Fr₂Cr₃Se₆ (C2/m) by r2SCAN+rVV10 => magnetization 0.31 T, spin polarization at the Fermi level 67 %
Li₂PbTiO₄ (Pmn2₁) by r2SCAN => EFG Vzz (Li) 0.173 ×10²¹ V/m², Li-site field-gradient asymmetry parameter 0.23, Li quadrupolar coupling constant CQ (absolute value) 0.168 MHz, frequency of the uppermost Li NQR line 0.085 MHz, EFG Vzz (Pb) 20.1 ×10²¹ V/m², Pb-site field-gradient asymmetry parameter 0.98
YPuO₂Te (I4mm) by r2SCAN => Bader partial charge averaged over Y sites 2.13 e, Bader partial charge averaged over Pu sites 1.94 e, Bader partial charge averaged over O sites -1.38 e, Bader partial charge averaged over Te sites -1.31 e
Ba5Ge4 (C2/m) by r2SCAN => bulk modulus 28 GPa